Formula	Space group	Case	Theory	Remark	Result	experimental value
D019 Mn3Ga	P63/mmc	on the lattice of Mn3Sn	PBE	doubtful	net magnetization 2.2 μB per atom	unstrained Mn3Ga (Ni3Sn type (D0_19), P63/mmc): saturation moment per atom 0.015 μB (0 K, from saturation magnetization)
TaNbWC3	P3m1	-1.5% biaxial strain in the (0001) plane, other dimensions held	r2SCAN	-	calculated energy gap 0.0 eV	-